crystal & space group & theory & mean atomic volume [Å3/atom] \\
\hline
ordered CdSe$_{0.1}$S$_{0.1}$Te$_{0.8}$ & Pm, monoclinic & Stillinger-Weber (force field) & 32 \\